- α-cristobalite SiO2(101) with 4.9 single silanols per nm², band of the Ru-O stretch of OH bonded to Ru (mixed with the skeletal bend at C bonded to O and Ru; skeletal bend at Ru bonded to two C and three O; one mode per cell) at the reacting site after the step O-Ru(C5H5)(CO)2* + H2O → O-Ru(OH)(CO)2* + CpH (earlier: RuCpEt(CO)2 binds at O-H and loses Et as C2H6), 1.6 nm² cell: rev-vdW-DF2 (remark: such values missed their lab check in r2SCAN+rVV10; the product may have lower forms; less sure, as it couples to atoms that were held) harmonic wavenumber 486 cm-1